* sulvanite-type TaCu₃Te₄: PBEsol ΔE_f -0.2 eV atom⁻¹